crystal  case  functional  remark  result
amorphous Ga-Zn mixed oxide with a molar Ga-to-Zn ratio of 5:1  O atom (bonded to 3 Ga; 3.33 Å from the defect) at interstitial H (charge +1; as a hydroxyl; nearest metals Ga at 2.4 Å, Zn at 2.5 Å, Zn at 2.5 Å, Ga at 2.6 Å and Ga at 2.8 Å)  HSE06 on r²SCAN geometries  such values missed their lab check; a learned potential made the glass  NQCC C_Q for ¹⁷O 6.38 MHz
amorphous In-Zn oxide (In:Zn = 2:1)  O atom (bonded to 3 In; 2.83 Å from the defect) at interstitial H (charge -1; as H on metal; nearest metals Zn at 1.9 Å, In at 2.0 Å, Zn at 2.1 Å, Zn at 2.8 Å and In at 3.3 Å)  r²SCAN  such values missed their lab check; a learned potential made the glass; usually not the lowest form at this charge  NQCC C_Q for ¹⁷O 3.61 MHz; asymmetry ηQ of the quadrupole coupling tensor 0.41